Calculated properties

Formula & System & Functional & Remark & Length of the reacting Si–C bond in the transition-state structure [angstrom] & Length of the reacting Hf–O bond in the transition-state structure [angstrom] & Length of the reacting Si–O bond in the transition-state structure [angstrom] & Length of the reacting Hf–C bond in the transition-state structure [angstrom] \\
\hline
OH-terminated amorphous SiO2 (4.1 OH nm⁻²) & reaction O-[C5H13O2Si]* + Hf(MeCp)2Me(OMe) → O-Hf(MeCp)2(OMe)* + [C5H13O2Si]Me (Hf(MeCp)2Me(OMe) = methoxo(methyl)bis(methylcyclopentadienyl)hafnium) at a full inhibitor layer of trimethoxy(propyl)silane (bound by Si(nPr)(OMe)3 + H* → SiC5H13O2* + CH4O; 2.8 per nm²), less one molecule per cell,, cell footprint 1.45 nm² & r2SCAN+rVV10 & a spectator ligand has slipped on or left its metal; an unconfirmed saddle; one patch of a glass that a learned potential made; the slab has a lower form & 1.87 & 2.36 & 2.00 & 2.81 \\